Computed values

SrMgPd2 [R-3m, #166]
functional: DFT-r2SCAN
basal-plane ρλ: 11.59 10⁻¹⁶ Ω m²
out-of-plane (c-axis) ρλ product: 25.38 10⁻¹⁶ Ω m²

HfTi2N [Cmmm, #65]
functional: DFT-PBEsol
mass per unit volume: 8.287 g/cm³
average nearest-neighbor distance: 2.095 Å
a: 4.544 Å
lattice constant b: 8.393 Å
length of lattice vector c: 3.029 Å
mean distance between the nitrogen site and the 6 closest atoms: 2.114 Å